SnGeTe2 [R3m]
functional: HSE06+D3
total magnetic moment per atom: 0.00 Bohr magnetons per atom

Al<sub>4</sub>AsSb<sub>3</sub> [P-43m], (110) facet
functional: r2SCAN+rVV10
γ<sub>surf</sub>: 0.78 J/m²

Hf<sub>6</sub>SSe<sub>2</sub> [P-3m1]
functional: isotropic Eliashberg theory in r2SCAN
T<sub>c</sub> (iso. Eliashberg, r2SCAN): 0.0 K

MgTe<sub>9</sub> [C2]
functional: r2SCAN+rVV10
calculated electronic band gap: 0.74 eV

B<sub>4</sub>MgNb [Pmma]
functional: r2SCAN with the coupling to phonons
Sommerfeld coefficient γ (r2SCAN, SOC-corrected where applicable): 2.45 mJ/(mol K²)

AsCuSeTe [Pnma]
functional: hybrid DFT (HSE06)
V/N: 24.6 A^3/atom

Cu<sub>3</sub>Li<sub>2</sub>Na<sub>3</sub>O<sub>12</sub>Ti<sub>4</sub> [C2/m]
functional: r2SCANh
calculated electronic band gap: 2.35 eV

Ag<sub>2</sub>As<sub>3</sub>FeMg<sub>2</sub>O<sub>12</sub> [C2/c]
functional: r2SCAN+U
largest local moment: 4.03 μ_B
μ<sub>0M</sub>: 0.00 T
ferromagnetic stabilization energy relative to the lowest competing magnetic order: -8 meV per magnetic atom

AuP<sub>5</sub>S<sub>4</sub>Y<sub>10</sub> [P4/mmm]
functional: DFT (r2SCAN)
formation enthalpy: -1.95 eV atom⁻¹

Nb<sub>2</sub>O<sub>3</sub>Ti [P4/mmm]
functional: r2SCAN+U
V/N: 12.1 A^3/atom

Be<sub>4</sub>Cu<sub>2</sub>O<sub>5</sub> [C2]
functional: r2SCAN+U
density: 4.50 g/cm3
formation energy with respect to competing phases: 217 meV per atom

ZrP [Fm-3m]
functional: DFT (r2SCAN)
root-mean-square Fermi speed ⟨v_F²⟩^(1/2): 8.40 10⁵ m/s
unscreened plasma frequency along a: 6.72 eV
ω<sub>p</sub>,b: 6.72 eV
intraband plasma frequency for c-axis polarisation: 6.72 eV

Ge<sub>4</sub>MgSn<sub>3</sub>Te<sub>8</sub> [R3m]
functional: r2SCAN+rVV10
static k value: 467.7

IrRe<sub>3</sub>Si<sub>4</sub> [R3]
functional: DFT (r2SCAN)
formation enthalpy: -0.37 eV atom⁻¹

Ga<sub>2</sub>GeLa<sub>3</sub>O<sub>27</sub>Sr<sub>6</sub>V<sub>6</sub> [P-31m]
functional: DFT (r2SCAN)
V/N: 11.5 A^3/atom

Cu<sub>3</sub>Po<sub>4</sub>Ta [P-43m], (211) facet
functional: DFT (r2SCAN)
γ<sub>surf</sub>: 0.42 J/m²

K<sub>2</sub>NbO<sub>6</sub>Ta [R3m]
functional: G0W0@r2SCAN, with spin-orbit coupling where it matters, averaged at 300 K, over all directions
⟨m<sub>e</sub>*⟩ (G₀W₀): 0.92 mₑ

N<sub>3</sub>PSi [Pna2<sub>1</sub>]
functional: hybrid DFT (HSE06)
calculated electronic band gap: 5.75 eV

Ni<sub>2</sub>Ge (dinickel germanide) [P-62m], (11-21) facet, no spin
functional: DFT (r2SCAN)
γ<sub>surf</sub>: 1.52 J/m²

HfSi2O3N2 [Cm]
functional: DFT (r2SCAN)
total magnetic moment per atom: 0.00 Bohr magnetons per atom

B<sub>6</sub>Li<sub>2</sub>ScTi [P-6m2]
functional: anisotropic Eliashberg theory in r2SCAN
T<sub>c</sub> (anisotropic Eliashberg, r2SCAN): 34.9 K

Ca4Ir6O19 [I23]
functional: DFT (r2SCAN)
calculated electronic band gap: 0.00 eV

CuHfZr [I4mm], (110) facet
functional: DFT (r2SCAN)
γ<sub>surf</sub>: 1.97 J/m²

Hf4Zr6Ir9AuGe2Sb8 [Cm]
functional: DFT (r2SCAN)
electronic part of the relative permittivity at the r²SCAN level: 14.98